When Cu2MgO4 in I41/a is calculated with Meep, on r²SCAN with the gap of HSE06, the wire-grid extinction ratio at 365 nm is 33.5 dB and the wire-grid transmittance at 365 nm is 62 %.

We ran Meep, on r²SCAN on kotulskite (palladium monotelluride) and found that its wire-grid extinction ratio at 365 nm is 12.4 dB and its wire-grid transmittance at 365 nm is 61 %.